DFT results

crystal; case; functional; remark; Hf 4f binding energy shift relative to the average inside the defect-free amorphous HfO2 [eV]
amorphous HfO2/amorphous SiO2 heterostructure; "Hf atom (bonded to 5 O at 1.93 to 2.36 Å; 4.0 Å from the defect's centre; 0.7 Å into the amorphous HfO2 from the interface) at an O vacancy with added H (charge +3; 0.9 Å into the amorphous HfO2 from the interface) in a stack"; r²SCAN ΔSCF on HSE06 geometries; "atoms' shifts narrowly missed their lab check; one small model of the interface; includes a wider rearrangement of the stack; atoms move off their sites; the passivant doesn't stay bonded at the defect; the frozen core made Hf's shifts 21% too large in test molecules"; 1.01